Simulation summary

Task: estimate the HISS+SOC result for the (11-20) surface of ULa2O6 (P-3m1) (5.9 Å film) (remark: doubtful: it includes the strain energy of another functional's geometry).
Answer: surface formation energy 0.72 J m-2

Task: estimate the N12 result for the GaZn2Ca3(110) surface (P4/mmm) (10.2 Å thick) (remark: doubtful: it includes the strain energy of another functional's geometry).
Answer: surface formation energy 0.76 J m-2